* a-InGaZnO<sub>4</sub> (cooling rate 3 K/ps), O atom (bonded to 2 In, 1 Ga and 1 Zn; 2.80 Å from the defect) at interstitial H (charge -1; as H on metal; nearest metals Zn at 1.6 Å, Ga at 2.0 Å, Zn at 2.2 Å, Zn at 2.8 Å and Ga at 2.9 Å): r²SCAN (remark: not checked against measurements; a learned potential made the glass; usually not the lowest form at this charge; without the cell's charged background, about 0.2 eV higher per unit of positive charge; with the core hole its sign may differ) O 1s binding energy shift in the initial-state approximation, relative to the O mean in the pristine film -0.16 eV, initial-state chemical shift of the O 1s XPS binding energy from the same atom's defect-free value 0.24 eV
* an O vacancy holding one H in amorphous In-Ga-Zn oxide (In:Ga:Zn = 1:4:1), mean over sites: HISS (remark: a learned potential made the glass; not checked against measurements) ΔE<sub>fill</sub> per H from H<sub>2</sub> gas, empty vacancy q = 0, filled vacancy q = +1, E<sub>F</sub> at CBM (negative = energetically favourable) 0.06 eV, ΔE<sub>fill</sub> per H from H<sub>2</sub> gas, empty vacancy q = +2, filled vacancy q = +1, E<sub>F</sub> at CBM (negative = energetically favourable) -1.31 eV
* pristine Si(001)(2×1), band of the Ge-H stretch of GeH bonded to three Si (one mode per cell) at the reacting site after the step SiH2Cl2(g) → SiHCl2* + H* (at neighbouring atoms of two dimers in one row (bare Ge and bare Ge)), lateral cell size 2.4 nm²: GGA-PBEsol (remark: not checked against measurements; the product may have lower forms) infrared intensity I<sub>⊥</sub> (per cell, field perpendicular to the surface plane) 11 km/mol
* (100)-oriented CaO with a clean surface, reaction Ca* + Hhfac(g) → Ca(hfac)* + H* (on O) at a top Ca atom (originally bonded to 5 O), lateral cell area of 1.37 nm²: RPBE//r2SCAN+rVV10 (remark: not checked against measurements) ligand uptake energy (negative = exothermic) -1.40 eV
* amorphous SiO<sub>2</sub> with 4.1 Si-CH<sub>3</sub> groups/nm², C atom (in a molecule with no bond to the surface; bonded to 3 H and Hf) of intact adsorbed Hf(MeCp)2Me(OMe), adsorbate coverage of 0.69 per nm²: PBEsol ΔSCF on r2SCAN+rVV10 geometries (remark: not checked against measurements; one small patch, and a learned potential made the glass) core-level C 1s binding-energy shift (relative to C bonded to 3 H and Hf in gaseous Hf(MeCp)2Me(OMe)) -0.73 eV
* SiH2(NEt2)2 adsorbed on hydroxylated α-Al2O3(0001), with 15.3 bridging OH per nm², undissociated, 0.73 molecules/nm²: HSE06-D3//r2SCAN+rVV10 (remark: not checked against measurements) adsorption energy (negative if bound) -0.95 eV
* gas-phase dissociation WEtCl5⁻ → WEtCl4⁻ + Cl: ωB97M-V//ωB97X-D3(BJ) (remark: not checked against measurements; far from the other functionals) dissociation energy D_0 2.66 eV
* interstitial O near the interface of amorphous SiO2 on amorphous InGaZnO4 (model 2), 1.1 Å into the amorphous InGaZnO4 from interface 2, bonded to 2 In + 1 Zn at charge +2, bonded to 2 In + 1 Zn at charge -2: HSE (remark: one site in one model; the defect moves or rebonds away from this site; this method missed its lab check; includes rebonding) E − E<sub>V</sub> of amorphous InGaZnO<sub>4</sub> for the vertical +1 → 0 transition 2.90 eV, structural relaxation energy after vertical charging, q = +1 to q = 0 1.71 eV, configuration coordinate displacement ΔQ for the +1/0 transition 7.0 amu^½ Å